bare cubic TaN(100), distorted, C atom (bonded to H, 2 C and Mg, and to Ta of the surface; C-C 1.57 to 1.63 Å, C-Mg 2.20 Å, C-surface Ta 2.38 Å; one of 2 alike) of intact adsorbed MgCp2, coverage 0.65 per nm² by r2SCAN on r2SCAN+rVV10 geometries (remark: the thin slab distorts; the surface is metastable, as it has a lower form; partly dissociated, with a bond stretched by over 18%) → ground-state partial charge on C from Bader analysis -0.50 e, q_Bader(C) with the core hole (hole charge included) -1.12 e, change in adsorbate Bader electron population from the ground state to the core-hole state (overestimates electron transfer) 0.66, initial-state C 1s CLS range over like atoms (max − min) 0.16 eV
HCOOH* → CHOH* + O* on Cp-precovered Ru(0001) (1.3 Cp/nm²), 1.59 nm² cell by harmonic transition-state theory on optB88-vdW//rev-vdW-DF2 (remark: the same calculation in rev-vdW-DF2 missed its lab check on clean surfaces' barriers) → decadic logarithm of the forward rate coefficient in s⁻¹ at 200 °C 3.7, decadic logarithm of the forward rate coefficient in s⁻¹ at 300 °C 5.2, decadic logarithm of the forward rate coefficient in s⁻¹ at 400 °C 6.3
luzonite Ga0.75Al0.25As in P-43m, silicon substituting for aluminum, an ordered alloy by HSE06 + a hydrogenic model with r2SCAN's band mass (remark: this method missed its lab check) → (+1/0) CTL above the VBM 1.67 eV, (+1/0) CTL below the CBM 0.00 eV
clean Ni(111), ordered monolayer of the alcohol C10H5F17O (R-OH → RO* + ½ H2, R = 1H,1H,2H,2H-perfluorodecyl), 2.4 molecules per nm², 1 per cell by rev-vdW-DF2 (remark: not checked against measurements; uncertain by about 0.2 μB) → ΔM_spin of the FM slab upon adsorption 0.0 μB per molecule